Computed values

Mg-Pt-Sn compound Mg3PtSn (space group C2/m), tin-119 Mössbauer spectra; DFT (r2SCAN); isomer shift (IS) at the Sn site relative to CaSnO3 or SnO2: 2.11 mm/s; Sn quadrupole splitting: 0.57 mm/s; principal EFG component Vzz at the Sn site: -6.12 ×10²¹ V/m²; η of the EFG at Sn: 0.90
Mn3Sn (space group Pmmn), 119Sn Mössbauer spectrum; DFT (r2SCAN); isomer shift (IS) at the Sn site relative to CaSnO3 or SnO2: 1.49 mm/s; Sn quadrupole splitting: 0.30 mm/s; principal EFG component Vzz at the Sn site: -3.63 ×10²¹ V/m²; η of the EFG at Sn: 0.17
Sc-Ru-In-Sn compound Sc3RuIn3Sn2 (space group P-62m), tin-119 Mössbauer spectra; DFT (r2SCAN); isomer shift (IS) at the Sn site relative to CaSnO3 or SnO2: 1.77 mm/s; Sn quadrupole splitting: 0.74 mm/s; principal EFG component Vzz at the Sn site: -8.98 ×10²¹ V/m²; η of the EFG at Sn: 0.00
Mg-Rh-Ir-Sn compound Mg3Rh2IrSn3 (space group P-62m), tin-119 Mössbauer spectra; DFT (r2SCAN); isomer shift (IS) at the Sn site relative to CaSnO3 or SnO2: 1.69 mm/s; Sn quadrupole splitting: -1.01 mm/s; principal EFG component Vzz at the Sn site: 11.5 ×10²¹ V/m²; η of the EFG at Sn: 0.58
Sr-Co-Sn compound Sr3Co4Sn4 (space group I-43m), tin-119 Mössbauer spectra; DFT (r2SCAN); isomer shift (IS) at the Sn site relative to CaSnO3 or SnO2: 1.87 mm/s
Ba-Rh-Pd-Sn compound BaRhPdSn2 (space group I-4m2), tin-119 Mössbauer spectra; DFT (r2SCAN); isomer shift (IS) at the Sn site relative to CaSnO3 or SnO2: 1.90 mm/s; Sn quadrupole splitting: -1.01 mm/s; principal EFG component Vzz at the Sn site: 11.4 ×10²¹ V/m²; η of the EFG at Sn: 0.64
potassium tin fluoride (K2SnF8) (space group C2/m), tin-119 Mössbauer spectra; DFT (r2SCAN); isomer shift (IS) at the Sn site relative to CaSnO3 or SnO2: -0.25 mm/s; Sn quadrupole splitting: -0.24 mm/s; principal EFG component Vzz at the Sn site: 2.71 ×10²¹ V/m²; η of the EFG at Sn: 0.68
Ca2Ir2Sn (space group Immm), 119Sn Mössbauer spectrum; DFT (r2SCAN); isomer shift (IS) at the Sn site relative to CaSnO3 or SnO2: 1.68 mm/s; Sn quadrupole splitting: -1.93 mm/s; principal EFG component Vzz at the Sn site: 21.4 ×10²¹ V/m²; η of the EFG at Sn: 0.73
Ag2ZnSn (space group P4/mmm), 119Sn Mössbauer spectrum; DFT (r2SCAN); isomer shift (IS) at the Sn site relative to CaSnO3 or SnO2: 2.22 mm/s
Zr-Sn-Bi compound ZrSnBi (space group P4/nmm), tin-119 Mössbauer spectra; r²SCAN+rVV10; isomer shift (IS) at the Sn site relative to CaSnO3 or SnO2: 1.86 mm/s; Sn quadrupole splitting: 1.69 mm/s; principal EFG component Vzz at the Sn site: -20.3 ×10²¹ V/m²; η of the EFG at Sn: 0.00
Mg14FeSn (space group Amm2), 119Sn Mössbauer spectrum; DFT (r2SCAN); isomer shift (IS) at the Sn site relative to CaSnO3 or SnO2: 2.18 mm/s; Sn quadrupole splitting: 0.14 mm/s; principal EFG component Vzz at the Sn site: -1.71 ×10²¹ V/m²; η of the EFG at Sn: 0.12
zinc gallium tin antimonide (ZnGaSnSb3) (space group Imm2), tin-119 Mössbauer spectra; r²SCAN+rVV10; isomer shift (IS) at the Sn site relative to CaSnO3 or SnO2: 1.99 mm/s; Sn quadrupole splitting: -0.41 mm/s; principal EFG component Vzz at the Sn site: 4.67 ×10²¹ V/m²; η of the EFG at Sn: 0.54
Y3RhIr2InSn2 (space group Amm2), tin-119 Mössbauer spectra; DFT (r2SCAN); isomer shift (IS) at the Sn site relative to CaSnO3 or SnO2: 1.67 mm/s; Sn quadrupole splitting: 0.26 mm/s; principal EFG component Vzz at the Sn site: -2.78 ×10²¹ V/m²; η of the EFG at Sn: 0.83
La2SnTe5 (space group Pbam), 119Sn Mössbauer spectrum; r²SCAN+rVV10; isomer shift (IS) at the Sn site relative to CaSnO3 or SnO2: 2.40 mm/s; Sn quadrupole splitting: 0.02 mm/s
Cs3SnPSe7 (space group P-1), tin-119 Mössbauer spectra; r²SCAN+rVV10; isomer shift (IS) at the Sn site relative to CaSnO3 or SnO2: 1.61 mm/s; Sn quadrupole splitting: 1.14 mm/s; principal EFG component Vzz at the Sn site: 11.9 ×10²¹ V/m²; η of the EFG at Sn: 1
In-Sn-Bi compound In2SnBi2 (space group C2/m), tin-119 Mössbauer spectra; r²SCAN+rVV10; isomer shift (IS) at the Sn site relative to CaSnO3 or SnO2: 2.86 mm/s; Sn quadrupole splitting: 0.54 mm/s; principal EFG component Vzz at the Sn site: -6.49 ×10²¹ V/m²; η of the EFG at Sn: 0.02
Zn-Ga-Sn compound Zn2Ga4Sn (space group C2/m), tin-119 Mössbauer spectra; DFT (r2SCAN); isomer shift (IS) at the Sn site relative to CaSnO3 or SnO2: 3.05 mm/s; Sn quadrupole splitting: 0.34 mm/s; principal EFG component Vzz at the Sn site: -3.67 ×10²¹ V/m²; η of the EFG at Sn: 0.90
nickel indium tin selenide (Ni3InSnSe2) (space group R-3m), tin-119 Mössbauer spectra; DFT (r2SCAN); isomer shift (IS) at the Sn site relative to CaSnO3 or SnO2: 2.46 mm/s; Sn quadrupole splitting: -3.03 mm/s; principal EFG component Vzz at the Sn site: 36.5 ×10²¹ V/m²; η of the EFG at Sn: 0.00
Mn-Rh-Pd-Sn compound MnRhPdSn (space group I-4m2), tin-119 Mössbauer spectra; DFT (r2SCAN); isomer shift (IS) at the Sn site relative to CaSnO3 or SnO2: 1.33 mm/s; Sn quadrupole splitting: -0.10 mm/s; principal EFG component Vzz at the Sn site: 1.23 ×10²¹ V/m²; η of the EFG at Sn: 0.00
PdGaSn (space group Pnma), 119Sn Mössbauer spectrum; DFT (r2SCAN); isomer shift (IS) at the Sn site relative to CaSnO3 or SnO2: 2.03 mm/s; Sn quadrupole splitting: 0.69 mm/s; principal EFG component Vzz at the Sn site: -8.28 ×10²¹ V/m²; η of the EFG at Sn: 0.24
Ti-Al-Sn compound Ti4AlSn (space group C2/m), tin-119 Mössbauer spectra; DFT (r2SCAN); isomer shift (IS) at the Sn site relative to CaSnO3 or SnO2: 1.65 mm/s; Sn quadrupole splitting: -1.11 mm/s; principal EFG component Vzz at the Sn site: 13.4 ×10²¹ V/m²; η of the EFG at Sn: 0.11
calcium manganese tin oxide (CaMnSnO4) (space group Imma), tin-119 Mössbauer spectra; DFT (r2SCAN); isomer shift (IS) at the Sn site relative to CaSnO3 or SnO2: 0.25 mm/s; Sn quadrupole splitting: 0.96 mm/s; principal EFG component Vzz at the Sn site: -10.5 ×10²¹ V/m²; η of the EFG at Sn: 0.78
Rh-Pd-Sn compound Rh2PdSn (space group I4/mmm), tin-119 Mössbauer spectra; DFT (r2SCAN); isomer shift (IS) at the Sn site relative to CaSnO3 or SnO2: 1.39 mm/s; Sn quadrupole splitting: 0.30 mm/s; principal EFG component Vzz at the Sn site: -3.67 ×10²¹ V/m²; η of the EFG at Sn: 0.00
Ca-Ga-Sn compound Ca5Ga5Sn (space group P-6m2), tin-119 Mössbauer spectra; DFT (r2SCAN); isomer shift (IS) at the Sn site relative to CaSnO3 or SnO2: 1.90 mm/s